Computed values

When tetragonal Cs₂AuBr₇ (I4/mmm, #139) is calculated with sX-LDA, the computed smallest direct gap is 1.720 eV. When a neutral V_B center (9-fold site) in orthorhombic TaRuB (Pmma, #51) (36-atom simulation cell) is calculated with r²SCAN+SOC, the density of states within about 0.4 eV of the Fermi level is 0.415 states/eV per atom. We ran GGA-PBEsol on tetragonal CaY₂AlO (P4/mmm, #123) and found that its volume is 20.7 Å³/atom. We ran DFT-LDA on the (100) orthorhombic CsTlCu₂Cl₄ surface (I222, #23) (slab thickness = 7.4 Å) (remark: doubtful: it includes the strain energy of another functional's geometry) and found that its surface energy is 0.16 J/m2.